Computed values

With r²SCAN+rVV10, we obtain for one Zn atom on free-standing monolayer 1T-TiS2 with one S vacancy in the upper face (where it lands from below) (remark: the spin state depends on the k-mesh) a Hirshfeld magnetic moment of Zn of 0.00 μB and a net spin magnetization of 3.88 μB.